{"compound": "clean GaAs(110)", "system": "surface As atom (bonded to 3 Ga, and to Si of the adsorbate; 0.3 Å below the adsorbate-free surface's top heavy atom) beside the adsorbed product of the step SiH3(NiPr2) → SiH3* + NiPr2*, at a coverage of 0.74/nm²", "method": "r2SCAN ΔSCF on r2SCAN+rVV10 geometries", "remark": "its lab check passed, but had no case like this; the product may have lower forms", "ΔBE(As 3d5/2) vs. the substrate peak [eV]": 0.33, "As 3d5/2 initial-state shift vs. the substrate line [eV]": 0.10, "As 3d5/2 final-state shift vs. the substrate line [eV]": 0.23}
{"compound": "an O vacancy with added H near the interface of Si4O5N2 on Si(001)", "system": "4.7 Å into the amorphous Si4O5N2 from interface 1", "method": "HSE06", "remark": "one site in one model; the passivant doesn't stay bonded at the defect; the defect moves or rebonds away from this site; its rebonding leaves an atom further out short of a bond; its depth differs with its charge", "total spin magnetisation in charge state +3 [μB]": 0.00, "length of the shortest bond formed by the H atom, with N, charge state +3 [angstrom]": 1.032, "IAO charge of the H atom, charge state +3 [e]": 0.36}
{"compound": "IrCp(CO)2 adsorbed on Ir(211) precovered with 7.7 CO per nm²", "system": "lateral cell area: 1.82 nm²", "method": "rev-vdW-DF2", "remark": "this method missed its lab check on clean surfaces; an adsorbate's ring lies on the surface, and has nearly left its metal; an adsorbed state may be short-lived", "surface binding energy of the adsorbate, Eb (negative if bound) [eV]": -2.93}
{"compound": "ordered Hf₀.₅Zr₀.₅O₂", "space_group": "Pc, monoclinic", "system": "substitutional cobalt on the hafnium site, polar orthorhombic phase, Hf and Zr in alternate (001) planes, charge +1, spin 1, about C1 symmetry, nucleus: Zr with 7 O at 2.08 to 2.29 Å, 3.63 Å from the atom with the most spin", "method": "HSE06", "remark": "hardly checked against measurements for such a metal; a lower, rearranged state exists; the ground state is unsure; the isotropic part lacks core polarization", "axial hyperfine parameter b of ⁹¹Zr (defined by A∥ = a + 2b) [MHz]": -0.58}
{"compound": "O/Al(110) at a coverage of 17.8 atoms/nm²", "system": "recoil ejection of O from the surface, oxygen at the very top of the slab, attached through 2 O–Al bonds, recoiling perpendicularly outward, 0 K, 0.90 nm² cell", "method": "r2SCAN molecular dynamics", "remark": "this method missed its lab check on differences between elements' cohesive energies", "minimum recoil kinetic energy needed to escape the surface [eV]": 10.5, "Eth(recoil)/E_removal(frozen atoms)": 1.16}
{"compound": "P42/nmc-phase ZrO₂ whose cation sites are 6.25% Sc and whose anion sites are 3.12% Cl", "system": "fully relaxed, single Zr₃₀Sc₂O₆₂Cl₂ SQS", "method": "r2SCAN+rVV10", "remark": "this method missed its lab check; the tetragonal cell is distorted, and is tetragonal only on average; linear only in small fields; functionals disagree widely", "one third of the trace of the static dielectric tensor at fixed strain": 61.9, "ε_min^S (static, smallest principal value)": 19.2, "intermediate principal low-frequency dielectric constant at constant strain, ionic plus electronic": 47.8, "maximum principal static dielectric constant, strain-clamped": 118.6}
{"compound": "GaInZnO₄", "space_group": "R3m, rhombohedral", "system": "substitutional boron on the indium site, ordered supercell, q = +3, 1 unpaired electron, off-site B, no phonon–carrier scattering, 1×10²⁰ cm⁻³, direction-averaged", "method": "r2SCAN + T-matrix and Boltzmann transport", "remark": "this method missed its lab check on dopants that give free carriers; the defect's scattering is probably a little low; leaves out scattering by the defect's spin or reorientation; the real, disordered material conducts heat much less well", "phonon heat conductivity at a temperature of 200 K [W/(m·K)]": 21.3, "phonon heat conductivity at a temperature of 400 K [W/(m·K)]": 11.5, "phonon heat conductivity at a temperature of 600 K [W/(m·K)]": 7.98}
{"compound": "hydroxyl-terminated α-Al₂O₃(0001) at a bridging OH coverage of 15.3 nm⁻²", "system": "C atom (in C4H10AlO4; bonded to 2 O and 2 C) of the adsorbed product of the step O-AlMe(OiPr)* + O3 → O-AlMe(OCMe2-OOOH)* (earlier: AlMe2(OiPr) monomer binds at O-H and loses Me as CH4), at a coverage of 0.73/nm²", "method": "r2SCAN+rVV10", "remark": "the product may have lower forms", "shortest C–O bond length [angstrom]": 1.38, "distance from C to its farthest bonded O neighbor [angstrom]": 1.47, "shortest C–C bond length [angstrom]": 1.52, "longest C-C bond distance [angstrom]": 1.53, "height relative to the topmost heavy atom of the surface before adsorption [angstrom]": 3.4}
{"compound": "Ru₂Si", "space_group": "Pnma, orthorhombic", "system": "suspended (100)-oriented film, 0.7 nm in thickness,, 16 atomic planes, Ru termination top and bottom, bulk-truncated d12(Ru–Si) = 0.18 Å, 300 K, I ∥ [001]", "method": "PBEsol + non-self-consistent spin-orbit coupling on rescaled r2SCAN geometries", "remark": "not checked against measurements; functionals differ widely on its moments", "ballistic-limit G/W [G₀/nm]": 3.03, "Sharvin conductance per unit area [×10¹⁵ S/m²]": 0.335, "ballistic conductance per area normalized to the bulk value": 0.656, "electrical conductivity normalized to the bulk value for the same constant relaxation time": 0.374}
{"compound": "amorphous In-Zn oxide (In:Zn = 1:5)", "system": "O atom (bonded to 4 Zn; 3.90 Å from the defect) at an O vacancy (charge 0; the missing O was bonded to 1 In and 3 Zn; nearest metals Zn at 1.6 Å, Zn at 2.1 Å, Zn at 2.3 Å, In at 2.6 Å and Zn at 3.3 Å)", "method": "r²SCAN", "remark": "such values missed their lab check; a learned potential made the glass", "¹⁷O quadrupole coupling C_Q (eQV_zz/h) [MHz]": 1.29, "EFG asymmetry parameter η": 0.34}
{"compound": "bare NiAl(110)", "system": "ordered monolayer of the alkyne C14H26 (R-C≡CH → RCC* + ½ H2, R = dodecyl), 4.33 molecules per nm², 1 per cell", "method": "rev-vdW-DF2", "remark": "this kind of calculation missed its lab check", "d_SAM (top uncoated-surface atom to top adsorbate atom, excl. H) [angstrom]": 13.8}
{"compound": "anatase TiO₂(101) covered with 10.3 F per nm²", "system": "reaction Ti* + 4 F* + 2 SiH4(g) → Ti vacancy + TiH2F2(g) + 2 SiH3F(g) at a top Ti atom (originally bonded to 4 O and 2 F), A = 1.16 nm² per surface cell", "method": "r2SCAN+rVV10", "remark": "this method missed its lab check on which materials etch", "ΔE_overall per atom removed [eV]": 5.62}
{"compound": "aqueous cleavage of the Si-Si bond of SiH2(NH2)-SiH3 (a cluster model of silicon-rich nitride) by F⁻", "system": "3 additional explicit H₂O, etchant at 1 mol L⁻¹, associative reaction path", "method": "PBE0-D3(BJ)/SMD//B3LYP-D4", "remark": "this method missed its lab check", "complexation free energy at 25 °C (reactant complex minus separated reactants) [kJ/mol]": 29.1, "G_rel of the 1st TS (forming Si–F bond, 25 °C, zero at separated reactants) [kJ/mol]": 51.9, "G_rel of the 1st intermediate (adduct, T = 25 °C, referenced to separated reactants) [kJ/mol]": 38.4, "Gibbs free energy change from the isolated reactants to the second transition state (hydrogen transfer) at 25 °C [kJ/mol]": 48.5, "Gibbs free energy of the second intermediate (adduct) relative to the separated reactants at 25 °C [kJ/mol]": 35.1, "relative Gibbs energy of the third transition state (Si-O bond formation, 25 °C, separated reactants = 0) [kJ/mol]": 70.6}
{"compound": "Hf on Si's site near the interface of monoclinic HfO2(001) on amorphous SiO2", "system": "z = 1.6 Å into a-SiO₂ (z = 0 at interface 2), bonding neighbors: 4 O", "method": "HISS", "remark": "one site in one model; includes a wider rearrangement of the stack; the same calculation in HSE06 missed its lab check", "E(0/-1) − Ev, m-HfO₂ [eV]": 6.31}
{"compound": "elementary step HCHO* → HCO* + H* on the Ru(0001) surface precovered by 3.1 Me-amd nm⁻²", "system": "1.59 nm² cell, Me-amd: N,N'-dimethylacetamidinate", "method": "rev-vdW-DF2", "remark": "this method missed its lab check on clean surfaces' barriers; any barrier to entering the layer is left out", "ETS relative to the gas-phase reactant [eV]": -1.13}
{"compound": "Mg+W co-substituted GaN in the zinc blende structure (cation site fractions: Mg 25%, W 8.33%)", "system": "fully relaxed, single Ga₃₂Mg₁₂W₄N₄₈ SQS", "method": "r2SCAN+rVV10", "Bader charge of Ga (average) [e]": 1.63, "Bader charge of Mg (average) [e]": 1.69, "Bader charge of W (average) [e]": 2.47, "Bader charge of N (average) [e]": -1.72}
{"compound": "clean TiN(100)", "system": "S atom (in FS; bonded to F, and to 2 Ti of the surface) of reacted SF4 (split into FS (on Ti) and 3 × F (on Ti)), at a coverage of 0.86/nm²", "method": "RPBE ΔSCF on r2SCAN+rVV10 geometries", "remark": "its lab check passed, but had no case like this; other products may be lower", "S 2p3/2 binding energy (referenced to the Fermi level, calibrated to one measured line) [eV]": 162.66}
{"compound": "zinc-blende CdTe", "system": "substitutional chlorine on the tellurium site complexed with a vacancy on the cadmium sublattice, lowest-energy configuration for each charge state", "method": "DD-r2SCAN", "remark": "not checked against measurements", "(+/−) thermodynamic transition level above the valence band edge [eV]": 0.33, "pressure coefficient of ε(+1/-1) − EV [meV/GPa]": -73, "pressure coefficient of EC − ε(+1/-1) [meV/GPa]": 157}
{"compound": "clean monoclinic HfO₂(001) surface", "system": "Cl atom (bonded to Zr, and to 2 Hf of the surface) of intact adsorbed ZrCl4, at a coverage of 0.95/nm²", "method": "PBEsol ΔSCF on r2SCAN+rVV10 geometries", "remark": "its lab check passed, but had no case like this; the surface is metastable, as it has a lower form; partly dissociated, with a bond stretched by over 18%; a bond of the surface opens", "Cl 2p3/2 core-level binding energy (CLBE, from the surface's pre-adsorption vacuum level, aligned to one measured peak) [eV]": 205.01}
{"compound": "amorphous In-Zn oxide (In:Zn = 1:1)", "system": "O atom (neighbours Zn at 1.97 Å (which has 3 O), Zn at 2.13 Å (5 O), Zn at 2.13 Å (4 O), In at 2.17 Å (6 O), Zn at 2.50 Å (5 O); 2.51 Å from the defect) at an O vacancy with one H 2.3 Å away (charge -1; as H on metal; the missing O was bonded to 1 In and 3 Zn; the metals nearest to the vacant site are In at 1.5 Å, Zn at 1.7 Å, Zn at 1.9 Å, Zn at 2.4 Å and Zn at 3.4 Å)", "method": "LAK on r2SCAN geometries", "remark": "such values missed their lab check; a learned potential made the glass; it may ionize in a larger cell; metals trap two of the electrons, and in HSE06 such forms are almost never as stable as charge +1", "¹⁷O quadrupole coupling C_Q (eQV_zz/h) [MHz]": -2.52, "EFG asymmetry parameter η": 0.75}
{"compound": "Rh(111) surface carrying 12.1 adsorbed bromine atoms per nm², with no termination before adsorption", "system": "removal of one surface atom as RhBr3(g), A = 0.75 nm² per surface cell", "method": "RPBE//r2SCAN+rVV10", "remark": "not checked against measurements; a rebuilt layer, which a real surface needn't reach; an upper bound; r2SCAN+rVV10's magnetism here may be an artefact", "lowest removal energy found among the sites, with any ligands supplied by the surface [eV]": 1.05}
{"compound": "substitutional Si on an Ga site near the amorphous SiO₂/amorphous InGaZnO₄ interface", "system": "z = 3.0 Å into a-InGaZnO₄ (z = 0 at interface 2), bonding neighbors: 4 O", "method": "TASK", "remark": "one site in one model; shallow levels aren't counted", "charge state stable throughout the band gap of amorphous InGaZnO₄ [e]": 1}
{"compound": "added Be atom in a-ZrB₂", "system": "starting positions at the largest voids, after relaxation, mean over sites", "method": "r²SCAN", "remark": "a learned potential made the glass", "local moment on the Be atom at its resting site [μB]": 0, "dNN of Be at its relaxed site [angstrom]": 1.92}
{"compound": "cubic Y2O3", "space_group": "Ia-3", "system": "Ge on Y's site next to interstitial O, charge +2, spin 1/2, on the Y site with 6 O at a mean 2.28 Å, about C1 symmetry, nucleus: Y with 6 O at 2.20 to 2.46 Å, 2.35 Å from the atom with the most spin", "method": "DD-PBE0 on HSE06 geometries", "remark": "the isotropic part lacks core polarization", "⁸⁹Y isotropic hyperfine coupling constant [MHz]": 5.05, "axial component b of the ⁸⁹Y hyperfine tensor (where A∥ = a + 2b) [MHz]": 0.21}
{"compound": "added Ni atom in a-Si₄O₅N₂", "system": "charge state 0, averaged over the lowest-energy site in each cell", "method": "DD-PBE0 on r2SCAN geometries", "remark": "not checked against measurements; a learned potential made the glass", "solution energy relative to a free nickel atom [eV]": -1.72}
{"compound": "MoC", "space_group": "P6̄m2, hexagonal", "system": "Mg solute, rich limits from the elemental reference phases or the onset of spontaneous vacancy formation, neglecting secondary compound phases", "method": "RPBE on r2SCAN geometries", "remark": "not checked against measurements", "equilibrium Ea for interstitial diffusion from the ground-state site, Mo-rich [eV]": 5.93, "equilibrium Ea for interstitial diffusion from the ground-state site, C-rich [eV]": 6.29}
{"compound": "Ce-substituted α-Ga₂O₃ (R-3c) ([Ce] = 2.6×10²¹ cm⁻³, 6.25% of Ga sites)", "system": "periodic dopants in the neutral charge state, lattice vectors of the r2SCAN-relaxed undoped host, spin-orbit effects omitted", "method": "TASK on r2SCAN geometries", "remark": "not checked against measurements; dopant states pin the Fermi level, so the carrier count is an estimate", "conduction-band velocity normalised to the undoped value, after correction for supercell folding, at the energy to which one electron per dopant would fill the band": 0.92, "conduction-band unfolding weight at the nominal Fermi energy for one electron per impurity [%]": 68, "Ce contribution to the conduction band at the energy reached by filling it with one electron per dopant [%]": 14, "projected weight of the undoped conduction band on the atom to be replaced, at the level one electron per dopant would reach [%]": 3.3}
{"compound": "initially bare α-MoO3(010), after adsorbing 1.5 HBr per nm²", "system": "1.29 nm² cell", "method": "RPBE//r2SCAN+rVV10", "remark": "the slab may be too thin", "change in the vacuum level from the unmodified surface, with potentials aligned deep in the slab [eV]": -0.02}
{"compound": "SiGe (F-43m) with Mg on 3.12% of the Si sites (7.3×10²⁰ cm⁻³)", "system": "ordered alloy, periodic array of neutral dopants, at the undoped r2SCAN lattice, no spin-orbit coupling", "method": "TASK on r2SCAN geometries", "remark": "not checked against measurements", "rigid-band EV − EF of the undoped host at the same hole density [eV]": 0.501, "rigid-band density of states at the Fermi level of the undoped host at the same hole concentration [per eV per cm³]": 5e+21}
{"compound": "added La atom in a-MgAl₂O₄", "system": "averaged over cells with only the lowest-energy site of each counted", "method": "DD-PBE0 on r2SCAN geometries", "remark": "not checked against measurements; a learned potential made the glass; charge or spin leaves the guest in some cells; a charge between them is left out, as it didn't stay on the guest", "(3+/+) thermodynamic transition level above the valence band edge [eV]": 5.35}
{"compound": "amorphous In-Ga-Zn-O (In:Ga:Zn = 3:2:1)", "system": "In atom (with a share of the trapped electrons; neighbours O at 2.16, 2.18, 2.22, 2.33 and 2.50 Å; nearest metal In at 2.90 Å; 1.94 Å from the defect) at an O vacancy (charge 0; the missing O was bonded to 3 In; nearest metals In at 1.9 Å, In at 1.9 Å, In at 2.5 Å, In at 3.0 Å and Ga at 3.4 Å)", "method": "r2SCAN ΔSCF", "remark": "not checked against measurements; a learned potential made the glass", "ΔEB(In 3d) with respect to the pristine-film In average [eV]": -0.29}
{"compound": "single Hf-for-Co substitution 1.9 Å under the mixed Co–Si termination of CoSi₂(110)", "system": "structural relaxation displaces hafnium from the site", "method": "BEEF-vdW on rescaled rev-vdW-DF2 geometries", "remark": "the same calculation in rev-vdW-DF2 missed its lab check on pure metals; a host atom moved far off its site; metastable, as the impurity lies lower away from the site", "substitution energy of Hf for Co relative to solid Hf and ferromagnetic bulk Co [eV]": 1.16, "energy of the impurity at this site relative to the same kind of site 3.8 Å deep (negative means more stable here) [eV]": -1.01}